Calculated properties

We ran r2SCAN on ScIn (space group P4/mmm) and found that its ρ_calc is 5.96 g/cm³, its cohesion energy is 3.77 eV atom⁻¹ and its DOS at EF is 0.539 per eV per atom.